DFT results

r2SCAN meta-GGA predicts that Pd3Pt3Ge8 (Pm) (Pm order with 75% unlike pairs) has an atomic volume of 17.5 A^3/atom.